orthorhombic GaAgSTe (space group I2_12_12_1)
functional: rev-vdW-DF2
electron effective mass: 0.07 electron masses